Calculated properties

crystal; space group; case; functional; remark; result
EuBi2O4Br; P4/mmm; (102) surface, ending in O over O and Bi, from the bulk band edges; hybrid DFT (HSE06); -; E_vac − E_CBM 4.09 eV
(001)-oriented CeRhSi3 surface; No. 107; outermost layer Ce, subsurface Si and, on the other side, outermost layer Rh, subsurface 2 Si; DFT (r2SCAN); -; "mean E_surf 1.70 J m⁻²; mean surface stress (fxx + fyy)/2 (tension positive) 0.8 N/m"
C14H14BrNO5; P21; F on O's site, site 2a at 0.46 0.91 0.18, in equilibrium with the phases into which the crystal would decompose; r2SCAN+rVV10 with HSE06 band edges; -; "defect formation energy ΔHD,q (q = +1, EF = EV) 0.42 eV; defect formation energy ΔHD,q (q = 0, EF = EV) 0.88 eV; defect formation energy ΔHD,q (q = -1, EF = EV) 3.41 eV"
(010)-oriented NaNd2IrO6 surface; No. 14; outermost layer O, subsurface O, from the bulk band edges; hybrid DFT (HSE06); 4f levels left out; ionization potential 5.67 eV
WO2Cl2 (tungsten dichloride dioxide); No. 26; Cl self-interstitial; DD-RSH-CAM; -; "(+/0) thermodynamic transition level above the valence band edge 3.15 eV; (+/0) thermodynamic transition level below the conduction band edge 1.48 eV; (0/-) thermodynamic transition level above the valence band edge 4.31 eV; (0/-) thermodynamic transition level below the conduction band edge 0.32 eV"
(10-11)-oriented Ca2Zn6Ga surface; No. 164; outermost layer Ca, subsurface Zn; DFT (r2SCAN); -; E_surf 0.99 J m⁻²
Mo3Pd2N; P4132; (110) surface, ending in 2 Mo over 2 Pd; DFT (r2SCAN); -; E_surf 2.61 J m⁻²
(20-1)-oriented AgMo6Te6 surface; No. 12; outermost layer Te, subsurface Te and Mo; r2SCAN+rVV10; -; work function Φ 4.97 eV
cubic lutetium oxide; -; O vacancy defect, defect formation energy minimized over growth conditions; r2SCAN with HSE06 band edges; -; "defect formation energy ΔHD,q (q = +2, EF = EV) -6.11 eV; defect formation energy ΔHD,q (q = +1, EF = EV) -3.31 eV; defect formation energy ΔHD,q (q = 0, EF = EV) 0.55 eV; defect formation energy ΔHD,q (q = -1, EF = EV) 5.84 eV; defect formation energy ΔHD,q (q = -2, EF = EV) 11.56 eV"
HoCuPb; P63mc; (0001) surface, ending in half a plane of Ho over Cu and, on the other side, ending in half a plane of Ho over Pb; DFT (r2SCAN); -; "mean E_surf 1.40 J m⁻²; mean surface stress (fxx + fyy)/2 (tension positive) 0.1 N/m"
Ba4AgAuO6; No. 63; substitutional K on the Ba site, Wyckoff 8e, x = 0.35, y = 0, z = 0; hybrid DFT (HSE06); further charges may be stable; "(0/-) thermodynamic transition level above the valence band edge 0.05 eV; (0/-) thermodynamic transition level below the conduction band edge 3.01 eV"
X1-LSO; -; Si self-interstitial; hybrid DFT (HSE06); further charges may be stable; "(4+/2+) thermodynamic transition level above the valence band edge 2.99 eV; (4+/2+) thermodynamic transition level below the conduction band edge 3.36 eV; (2+/0) thermodynamic transition level above the valence band edge 4.33 eV; (2+/0) thermodynamic transition level below the conduction band edge 2.02 eV; (0/2-) thermodynamic transition level above the valence band edge 4.95 eV; (0/2-) thermodynamic transition level below the conduction band edge 1.40 eV"
Ba2LaCu3O7 (La-123); No. 47; (100) surface, outermost layer Cu3O5, subsurface Ba2LaO2; DFT (r2SCAN); -; work function Φ 6.26 eV
Mg3Al2Si3O12; No. 230; O vacancy defect, defect formation energy minimized over growth conditions; r2SCAN with HSE06 band edges; further charges may be stable; "defect formation energy ΔHD,q (q = +2, EF = EV) -5.99 eV; defect formation energy ΔHD,q (q = +1, EF = EV) -1.87 eV; defect formation energy ΔHD,q (q = 0, EF = EV) 1.78 eV"
Mo0.75Zr0.25S2; R3m; random alloy; r2SCAN+rVV10; -; "mean first-shell distance R for Mo–S pairs 2.42 angstrom; mean first-shell distance R for Zr–S pairs 2.54 angstrom"
(110)-oriented Ca3Ni4In4 surface; No. 217; outermost layer half a plane of Ca, subsurface In; DFT (r2SCAN); -; change in distance of the outermost Ca atoms from the slab midplane on relaxation -0.12 angstrom